First-principles data

AlAs2Ga3P2 (Cm), (010) surface, slab thickness = 3.9 Å by PBEsol -> mean distance to the nearest neighbour 2.324 Å, distance between the film's outermost nuclei 2.676 Å, shortest distance between two atoms 2.284 Å